compound; space group; system; theory; result
orthorhombic CaCuLaPt; Amm2, No. 38; -; MS-B86bl; "density of states within about 0.2 eV of the Fermi level 0.689 states/eV per atom; mean Fermi velocity 3.771 10⁵ m/s"
anti-rutile dititanium nitride; -; -; DFT (r2SCAN); "density of states within about 0.4 eV of the Fermi level 0.467 states/eV per atom; highest zone-centre vibration of the computed cell 642.9 cm⁻¹"
monoclinic CMoNTi; P2/m, No. 10; -; DFT-PBEsol; mean distance from the Mo site to its 6 nearest neighbours 2.161 Å
tetragonal Li₂Pd₃Zn; P4/mmm, No. 123; -; AM05; formation energy -0.44 eV/atom
rhombohedral AlCZr₂; R-3m, No. 166; fixed Zr₂GaC cell; LAK; "density of states within about 0.2 eV of the Fermi level 0.291 states/eV per atom; mean Fermi velocity 5.854 10⁵ m/s"
BaIrPdO6; P312; -; DFT-PBEsol; net magnetic moment 0.30 μB/atom
rhombohedral ordered Hg₀.₄Cd₀.₆S₀.₄Te₀.₆; R3m, No. 160; -; DFT (r2SCAN); "density 6.286 g/cm³; mean distance to the nearest neighbour 2.668 Å; lattice constant a 4.456 Å; lattice constant c 54.63 Å; mean distance from the Cd site to its first shell of neighbours 2.725 Å"
hexagonal Cu₂Ti; P6/mmm, No. 191; -; hybrid DFT (HSE06); "density of states within about 0.2 eV of the Fermi level 0.546 states/eV per atom; mean Fermi velocity 5.245 10⁵ m/s"